Sr₂AsI(112̄0) surface [R3̄m, No. 166], 4.6 Å film by HISS → computed band gap 2.0 eV
Bi₄As₂Se₃ [P3̄m1, No. 164], Ge atom occupying an As lattice site (Ge_As), 1 in 8 by HSE06+D3(BJ) → computed largest energy gap near the Fermi level 0.502 eV, computed highest occupied to lowest unoccupied eigenvalue gap 0.000 eV
Ba₄SbAsH₂ [Imma, No. 74] by PET-MAD-S 1.6 (machine-learned potential) → transverse wave speed c_T in a polycrystalline solid 1.936 km s⁻¹, Debye temperature Θ_D from the average sound velocity 204.9 K
Ti₄Pd₂Si₃Ge [Amm2, No. 38] by optB88-vdW (remark: doubtful: it includes the strain energy of another functional's geometry) → energy of mixing ΔE_mix (reference states: Ti₂PdSi₂ and Ti₂PdGe₂, both in space group P4/mbm) 3.334 meV/atom
B2 ScAu by r2SCAN → electronic density of states near the Fermi level (within about 0.4 eV) 0.706 states/eV per atom
HfTiS₂Se₂ [Pm, No. 6], two-dimensional crystal, 2 layers by LDA (remark: doubtful) → workfunction 5.8 eV
ScZrN₂(112̄0) surface [R3̄m, No. 166], 11.2 Å film by HSE06 (remark: doubtful) → electronic density of states near the Fermi level (within about 0.2 eV) 0.268 states/eV per atom
MoNi₈(100) surface [I4/mmm, No. 139], 11.2 Å film by PBEsol (remark: doubtful: the cells may be in different spin or electronic states, so their differences needn't come from the stated change) → surface energy σ 2.8 J/m²
MgZn₂Te₃(100) surface [I4̄m2, No. 119], 10.9 Å film by r2SCAN → surface energy σ 0.3 J/m²
CsYCdBr₆(112̄0) surface [P312, No. 149], 14.3 Å film by r2SCAN → computed band gap 3.6 eV
TaVB₃ [Cmcm, No. 63] by TM → computed band gap 0.0 eV
NbPt₆In [P4/mmm, No. 123], W atom occupying a Nb lattice site (W_Nb), 1 in 4 by HSE06 → energy of substitution 2.5 eV
TiCu₂Ge [P4/mmm, No. 123] by HSE06 → bulk modulus K 130 GPa
Ga₄BAs₃Sb₂ [R3m, No. 160], neutral H in an interstitial position (Hᵢ), 40-atom cell, from the pure elements by BEEF-vdW (remark: doubtful: it includes the strain energy of another functional's geometry) → defect formation energy 0.9 eV
MgBeSe₂(010) surface [Cm, No. 8], 3.8 Å film by r2SCAN+D3(BJ)-ATM → electron affinity χ 2.6 eV
CdSb6S8I4 [P-1], neutral S interstitial, 38-atom cell by optPBE-vdW (remark: doubtful: this method may have relaxed the cell to another structure than the given one) → computed largest energy gap near the Fermi level 1.191 eV, computed highest occupied to lowest unoccupied eigenvalue gap 1.191 eV